{"compound": "hexagonal La2O3", "space_group": "P-3m1", "system": "Fe on La's site, charge +3, spin 2, about C1 symmetry", "method": "DD-PBE0 on HSE06 geometries", "remark": "this charge is never the stable one; a lower, rearranged state exists", "total spin population on the Fe atoms [electrons]": 2.54, "total spin population on the La atoms [electrons]": 0.03, "total spin population on the O atoms [electrons]": 1.43}